compound; space group; case; method; remark; result
Ge6STe5; Pm, #6; neutral vacant Te site (site 4 of 5), supercell of 24 atoms; PBE0-1/3; -; "computed largest energy gap near the Fermi level 1.581 eV; computed energy separation between the highest filled and lowest empty states 1.581 eV"
Ta2WN3; P-6m2; neutral W vacancy, 24-atom cell, from the pure elements; DFT-HSE06; doubtful: it includes the strain energy of another functional's geometry; E_f -0.37 eV
InGaSSe; C2/m, #12; Al on the Ga site, on 1 of 6 sublattice sites; r2SCAN+rVV10; -; "computed largest energy gap near the Fermi level 1.443 eV; computed energy separation between the highest filled and lowest empty states 1.443 eV"
intermetallic MgLaGa2Al; I-4m2, #119; neutral vacant Ga site, supercell of 25 atoms; DFT-HSE06; -; electronic DOS in a window of about ±0.4 eV centered on the Fermi energy 0.279 states/eV per atom
LaZn2GaGe; Imm2; -; DFT-HSE06; doubtful: it includes the strain energy of another functional's geometry; ΔH_f -0.52 eV per atom
LiCa2NSe; P4/mmm; -; DFT-PBEsol; -; "lattice parameter along the a axis 4.757 angstrom; lattice constant c 3.980 angstrom"
SnH2F2; P21, #4; free-standing 2D crystal, layer count 2; rVV10; doubtful; electron band mass 1.97 mₑ
intermetallic Ta6Ru7; R-3m, #166; neutral vacant Ta site (16-fold site), Ta-rich environment, 52 atoms per supercell; DFT-HSE06; doubtful: it includes the strain energy of another functional's geometry; E_f 2.64 eV
ZnAlGaSe2S2; P222; -; DFT-PBEsol; -; Debye temperature from elastic constants 316.5 K
barium scandium lead oxide Ba6ScPbO2; Fm-3m, #225; -; MACE-MPA-0 (machine-learned potential); -; ΔH_f -1.05 eV per atom
scandium germanide Sc5Ge3; P63/mcm, #193; Na on the Sc site (15-fold site), on 1 of 20 sublattice sites; HSE12s; -; electronic DOS in a window of about ±0.4 eV centered on the Fermi energy 0.420 states/eV per atom
Zn5CdS5Se; P2, #3; -; r2SCAN+D3(BJ)-ATM; -; ΔH_f -0.96 eV per atom
HfNb2Te6; C2/m; -; HSE06+D3(BJ); -; computed band gap E_g 0.00 eV
Sc3AsTe3; P21/m, #11; (010) surface plane, 9.9 Å slab; MS-PBEl; -; IP 5.11 eV
Ni2GaGe2; Pmmn; (010) surface, 8.2 Å film; DFT-PBEsol; -; E_vac − E_F 4.66 eV
Bi2Pt2O7 pyrochlore; -; Al on the Pt site, on 1 of 8 sublattice sites; DFT-PBEsol; -; ΔE_sub -5.78 eV
lead tin sulfide PbSn4S5; I4, #79; (100) surface plane, 18.3 Å slab; MS1; doubtful: it includes the strain energy of another functional's geometry; surface energy σ -0.01 J/m^2
Cd5Zn5S8Te2; P1, #1; Tl on the Cd site (site 5 of 5), on 1 of 10 sublattice sites; r2SCAN+D3(BJ); doubtful; "total magnetic moment per cell 0.333 μ_B; maximum spin magnetic moment on a single atom 0.068 μ_B"
PdAu6In2; C2/m; (001) surface, 8.0 Å film; r2SCAN+SOC; -; electronic DOS in a window of about ±0.2 eV centered on the Fermi energy 0.356 states/eV per atom
MgCd2HgS4; P3m1; -; DFT-HSE06; -; "computed largest energy gap near the Fermi level 1.758 eV; computed energy separation between the highest filled and lowest empty states 1.758 eV"
ordered Hg0.5Zn0.5Se; P-4m2, #115; neutral vacant Se site, supercell of 32 atoms; r2SCAN0; -; "computed largest energy gap near the Fermi level 2.490 eV; computed energy separation between the highest filled and lowest empty states 2.490 eV"
ordered W0.6875Mo0.3125; Pm, #6; -; r2SCAN+D3(BJ)-ATM; -; electronic DOS in a window of about ±0.4 eV centered on the Fermi energy 0.476 states/eV per atom
intermetallic Fe3Ga2; R-3m, #166; Hg on the Ga site, on 1 of 14 sublattice sites; DFT-r2SCAN; -; "electronic DOS in a window of about ±0.4 eV centered on the Fermi energy 0.497 states/eV per atom; spin polarization near E_F -41.42 %; total magnetic moment per cell 52.86 μ_B; maximum spin magnetic moment on a single atom 2.765 μ_B"
magnesium gallium aluminum oxide Mg2GaAl3O8; R3m, #160; P on the O site (next to 3 Al and 1 Mg), on 1 of 32 sublattice sites; DFT-PBEsol; -; ΔE_sub 8.71 eV